## Bi12GeO20 (110) covered by Bi4Si3O12 (110)
r2SCAN+rVV10 with HSE06 band edges results
barrier height for holes going from Bi4Si3O12 to Bi12GeO20: -0.580 eV
barrier height for electrons going from Bi12GeO20 to Bi4Si3O12: 0.883 eV

## Si (111) covered by TlInSe2 (110)
r2SCAN+rVV10 with HSE06 band edges results
barrier height for holes going from TlInSe2 to Si: -0.353 eV
barrier height for electrons going from Si to TlInSe2: -0.520 eV

## LuNbO4 (110) covered by As2Te3 (001)
r2SCAN+rVV10 with HSE06 band edges results
barrier height for holes going from As2Te3 to LuNbO4: 2.61 eV
barrier height for electrons going from LuNbO4 to As2Te3: -1.93 eV

## Pm-3m TiRe(100) on Pnna GeAsSe(001)
r2SCAN+rVV10 results
remark: this method failed a lab check: work of separation
interface separation energy: 3.11 J m⁻²

## TaSi2 (0001)/cubic CdSe (110) interface
r2SCAN+rVV10 results
shortest nearest-neighbor distance across the interface: 2.39 angstrom
interface dipole potential: -0.277 eV

## GeSe (100)/HgCdTe2 (100) [zincblende (110)] interface
r2SCAN+rVV10 results
interface separation energy: 0.237 J m⁻²
shortest nearest-neighbor distance across the interface: 3.23 angstrom
interface dipole potential: 0.179 eV

## YNiSb (110)/tetragonal HfO2 (100) interface
r2SCAN+rVV10 results
interface separation energy: 1.48 J m⁻²
shortest nearest-neighbor distance across the interface: 2.16 angstrom
interface dipole potential: 0.323 eV

## ZrSiO4 (100) covered by CaSO4 (001)
r2SCAN+rVV10 with HSE06 band edges results
barrier height for holes going from CaSO4 to ZrSiO4: 0.472 eV
barrier height for electrons going from ZrSiO4 to CaSO4: 2.20 eV